Computed values

Crystal & Space group & Case & Method & Remark & Conduction band minimum below the vacuum level [eV] & measured \\
\hline
Rb2CuVS4 & Fddd & (010) surface, 9.9 Å film & PBEsol & - & 3.96 & - \\
CsBr$_3$ & Pnma & (010) slab, 16.4 Å thin film & PBEsol & - & 3.83 & - \\
SrCaNCl & R3m & (11$\bar{2}$0) slab, 7.5 Å thin film & SCAN+rVV10 & - & 1.47 & - \\
HfPtS$_3$Se & Pm & 2D form, 2-layer stack & r²SCAN+D3(BJ) & doubtful & 5.52 & - \\
In2NAs & Pmc21 & (110) surface, 6.7 Å film & HSE06 & - & 4.13 & - \\
Ba$_2$PdPH & P2$_1$/m & (100) slab, 13.0 Å thin film & r²SCAN & - & 1.23 & - \\
TlHClBr & Cm & (010) slab, 12.5 Å thin film & PBEsol & - & 2.56 & - \\
ordered In$_{0.25}$Ga$_{0.75}$P$_{0.75}$Sb$_{0.25}$ & P3m1 & (11$\bar{2}$0) slab, 8.1 Å thin film & r²SCAN & - & 3.77 & - \\
MgHN & Ama2 & (110) slab, 7.0 Å thin film & mBEEF & - & 2.37 & - \\
HfO$_2$ & Pmn2$_1$ & (100) slab, 8.5 Å thin film & PBEsol & - & 2.21 & HfO2 (phase not stated): electron affinity 2.5 eV \\
MgCdZnS$_3$ & P6$_3$mc & (10$\bar{1}$0) slab, 3.4 Å thin film & EV93 & - & 3.06 & - \\
KICl$_2$ & C2/c & (001) slab, 17.3 Å thin film & LDA & - & 4.25 & - \\
TiS$_3$ & Cmcm & 2D form, 2-layer stack & r²SCAN+D3(BJ) & - & 5.07 & - \\
Co$_2$MoSi$_3$ & R3m & (11$\bar{2}$0) slab, 5.7 Å thin film & HSEsol & - & 4.54 & - \\
LiBi3O4At2 & Amm2 & (110) surface, 4.0 Å film & PBEsol & - & 3.26 & - \\
MgAg$_2$SiS$_4$ & I$\bar{4}$2m & (100) slab, 5.5 Å thin film & PBEsol & - & 3.38 & - \\
β-SrHN & - & (001) slab, 11.1 Å thin film & SG4 & - & 1.07 & - \\
TiSiO$_4$ & P$\bar{4}$2$_1$m & (100) slab, 10.9 Å thin film & r²SCAN+D3(BJ)-ATM & - & 5.70 & - \\
Al2PSb & I-42d & (110) surface, 8.2 Å film & BEEF-vdW & - & 4.36 & - \\
CaPS3 & R-3 & sheet, 2 layers & r²SCAN+D3(BJ) & - & 3.92 & - \\
Cs2AgCuO4 & Amm2 & (010) surface, 10.4 Å film & PBEsol & - & 2.88 & - \\
Ga2BAs2Sb & Imm2 & (100) surface, 3.9 Å film & r²SCAN & - & 3.73 & - \\
ordered Cd$_{0.25}$Zn$_{0.75}$S & Cm & (010) slab, 5.8 Å thin film & GAM & - & 3.54 & - \\
ordered AlP$_{0.8}$Sb$_{0.2}$ & I$\bar{4}$ & (100) slab, 17.7 Å thin film & HISS+SOC & - & 4.16 & - \\